Simulation summary

compound; functional; Schottky barrier for electron injection from aluminum (001) calculated using r2SCAN with HSE06 band-edge positions [eV]; hole injection barrier E_F − E_VBM at the junction with Al(001) (r2SCAN, HSE06-corrected band edges) [eV]
double perovskite Sr2YNbO6; r²SCAN with HSE06's edges; 0.57; 4.33